First-principles data

HfMoC2 (R-3m); r2SCAN; volume per atom: 11 A^3/atom